{"compound": "Ca2MgY3Te3Se3", "space_group": "Cm", "method": "MACE-MPA-0 (machine-learned potential)", "G_Hill [GPa]": 26.61, "isotropic Young's modulus in the Voigt–Reuss–Hill (VRH) scheme [GPa]": 67.72, "maximum zone-centre phonon frequency ω_max of the modelled cell [cm-1]": 179.9, "E_mix (ref. CaYTeSe and MgYTeSe, both R3m) [meV/atom]": 5.571, "Voigt-Reuss-Hill Poisson ratio ν_VRH": 0.272, "polycrystalline P-wave velocity [km/s]": 4.093}
{"compound": "Ta6NiPt", "space_group": "Pm-3", "method": "hybrid DFT (HSE06)", "average volume per atom [Å³/atom]": 16.7}